According to r2SCAN, Ba₃Cu₂Zn₄ in P6̄m2 has an interband contribution to ε2 at 3 eV of 4.4 and an interband contribution to ε2 at 5 eV of 3.7.
According to r2SCAN, Y₂Rh₆BC in Fm3̄m has an interband contribution to ε2 at 3 eV of 15 and an interband contribution to ε2 at 5 eV of 14.
According to r2SCAN, ZrTi₃Mn₂ in P4/mmm has an interband contribution to ε2 at 3 eV of 22 and an interband contribution to ε2 at 5 eV of 9.2.
At the r2SCAN level, LaAu4Zn6 in P-6m2 shows an interband contribution to ε2 at 3 eV of 8.1 and an interband contribution to ε2 at 5 eV of 6.1.
At the r2SCAN level, VCoNiGa in I4̄m2 shows an interband contribution to ε2 at 0.5 eV of 17, an interband contribution to ε2 at 0.75 eV of 16, an interband contribution to ε2 at 1 eV of 16, an interband contribution to ε2 at 1.25 eV of 15, an interband contribution to ε2 at 1.5 eV of 15 and an interband contribution to ε2 at 2 eV of 33.
At the r2SCAN level, Sr₃Au₄Ga₂ in C2/m shows an interband contribution to ε2 at 3 eV of 8.1 and an interband contribution to ε2 at 5 eV of 5.4.
At the r2SCAN level, VBeH in Cmcm shows an interband contribution to ε2 at 3 eV of 14 and an interband contribution to ε2 at 5 eV of 3.4.
According to r2SCAN+rVV10, AuGe₃Te₄ in Imm2 has an interband contribution to ε2 at 0.5 eV of 52, an interband contribution to ε2 at 0.75 eV of 65, an interband contribution to ε2 at 1 eV of 62, an interband contribution to ε2 at 1.25 eV of 75, an interband contribution to ε2 at 1.5 eV of 68 and an interband contribution to ε2 at 2 eV of 36.
At the r2SCAN level, CaLaNi₄Ge₄ in P4/mmm shows an interband contribution to ε2 at 0.5 eV of 62, an interband contribution to ε2 at 0.75 eV of 32, an interband contribution to ε2 at 1 eV of 19, an interband contribution to ε2 at 1.25 eV of 13, an interband contribution to ε2 at 1.5 eV of 8.5 and an interband contribution to ε2 at 2 eV of 11.
According to r2SCAN, BaRhIrGa₂ in I4̄m2 has an interband contribution to ε2 at 0.5 eV of 37, an interband contribution to ε2 at 0.75 eV of 40, an interband contribution to ε2 at 1 eV of 38, an interband contribution to ε2 at 1.25 eV of 32, an interband contribution to ε2 at 1.5 eV of 26 and an interband contribution to ε2 at 2 eV of 19.
According to r2SCAN, MnAl2 in Cmcm has an interband contribution to ε2 at 3 eV of 18 and an interband contribution to ε2 at 5 eV of 13.
According to r2SCAN, VMnRu₂ in P4/mmm has an interband contribution to ε2 at 3 eV of 27 and an interband contribution to ε2 at 5 eV of 11.
At the r2SCAN level, Mg₄Ga₂Sn₃ in P1̄ shows an interband contribution to ε2 at 0.5 eV of 121, an interband contribution to ε2 at 0.75 eV of 48, an interband contribution to ε2 at 1 eV of 34, an interband contribution to ε2 at 1.25 eV of 28, an interband contribution to ε2 at 1.5 eV of 21 and an interband contribution to ε2 at 2 eV of 15.
According to r2SCAN, Sc4PdAg2Al in R-3m has an interband contribution to ε2 at 0.5 eV of 57, an interband contribution to ε2 at 0.75 eV of 34, an interband contribution to ε2 at 1 eV of 21, an interband contribution to ε2 at 1.25 eV of 15, an interband contribution to ε2 at 1.5 eV of 12 and an interband contribution to ε2 at 2 eV of 12.
According to r2SCAN, Sr₂Ir₅Ga₄ in Fmmm has an interband contribution to ε2 at 3 eV of 8.8 and an interband contribution to ε2 at 5 eV of 5.5.
According to r2SCAN+rVV10, NiPtBi₄ in P2/m has an interband contribution to ε2 at 3 eV of 12 and an interband contribution to ε2 at 5 eV of 5.9.
According to r2SCAN, Y6Ni2Ga in Immm has an interband contribution to ε2 at 0.5 eV of 53, an interband contribution to ε2 at 0.75 eV of 44, an interband contribution to ε2 at 1 eV of 37, an interband contribution to ε2 at 1.25 eV of 30, an interband contribution to ε2 at 1.5 eV of 26 and an interband contribution to ε2 at 2 eV of 18.
At the r2SCAN level, Mg₅CuAu₄ in P4/mmm shows an interband contribution to ε2 at 3 eV of 3.0 and an interband contribution to ε2 at 5 eV of 2.7.
At the r2SCAN level, MgAg₂Al in P4/mmm shows an interband contribution to ε2 at 0.5 eV of 15, an interband contribution to ε2 at 0.75 eV of 8.9, an interband contribution to ε2 at 1 eV of 11, an interband contribution to ε2 at 1.25 eV of 25, an interband contribution to ε2 at 1.5 eV of 31 and an interband contribution to ε2 at 2 eV of 29.
According to r2SCAN, La₆CuAl in I4/mmm has an interband contribution to ε2 at 0.5 eV of 84, an interband contribution to ε2 at 0.75 eV of 48, an interband contribution to ε2 at 1 eV of 42, an interband contribution to ε2 at 1.25 eV of 39, an interband contribution to ε2 at 1.5 eV of 32 and an interband contribution to ε2 at 2 eV of 21.
At the r2SCAN level, Cu₂AuZnAl in P2₁/m shows an interband contribution to ε2 at 0.5 eV of 92, an interband contribution to ε2 at 0.75 eV of 60, an interband contribution to ε2 at 1 eV of 35, an interband contribution to ε2 at 1.25 eV of 22, an interband contribution to ε2 at 1.5 eV of 15 and an interband contribution to ε2 at 2 eV of 9.1.
According to r2SCAN, BaMg₂Rh in Cmcm has an interband contribution to ε2 at 3 eV of 7.8 and an interband contribution to ε2 at 5 eV of 3.2.
According to r2SCAN, Y2Au3Zn4Al in P-4m2 has an interband contribution to ε2 at 3 eV of 8.7 and an interband contribution to ε2 at 5 eV of 6.6.
According to r2SCAN, V5Mo4Zn in P4/mmm has an interband contribution to ε2 at 3 eV of 22 and an interband contribution to ε2 at 5 eV of 14.
At the r2SCAN level, Sc₂PtAg in Fm3̄m shows an interband contribution to ε2 at 0.5 eV of 86, an interband contribution to ε2 at 0.75 eV of 43, an interband contribution to ε2 at 1 eV of 16, an interband contribution to ε2 at 1.25 eV of 8.3, an interband contribution to ε2 at 1.5 eV of 5.8 and an interband contribution to ε2 at 2 eV of 5.6.
According to r2SCAN, Cu₅Zn in C2/m has an interband contribution to ε2 at 3 eV of 5.8 and an interband contribution to ε2 at 5 eV of 6.7.
According to r2SCAN, RhSi₄ in P3₁21 has an interband contribution to ε2 at 0.5 eV of 32, an interband contribution to ε2 at 0.75 eV of 29, an interband contribution to ε2 at 1 eV of 18, an interband contribution to ε2 at 1.25 eV of 20, an interband contribution to ε2 at 1.5 eV of 18 and an interband contribution to ε2 at 2 eV of 23.
At the r2SCAN+rVV10 level, Ca₃Ru in Cmcm shows an interband contribution to ε2 at 3 eV of 6.8 and an interband contribution to ε2 at 5 eV of 2.6.
At the r2SCAN level, Ca₃YZr₂As₆ in C2/m shows an interband contribution to ε2 at 3 eV of 6.0 and an interband contribution to ε2 at 5 eV of 9.2.
At the r2SCAN level, Sr₂Ag₂Au₄Al in I4/mmm shows an interband contribution to ε2 at 3 eV of 4.1 and an interband contribution to ε2 at 5 eV of 4.1.
At the r2SCAN level, Cu₆Au₂Al in C2/m shows an interband contribution to ε2 at 3 eV of 8.1 and an interband contribution to ε2 at 5 eV of 5.5.
According to r2SCAN, Zr4InC2 in R-3m has an interband contribution to ε2 at 0.5 eV of 39, an interband contribution to ε2 at 0.75 eV of 36, an interband contribution to ε2 at 1 eV of 22, an interband contribution to ε2 at 1.25 eV of 18, an interband contribution to ε2 at 1.5 eV of 18 and an interband contribution to ε2 at 2 eV of 18.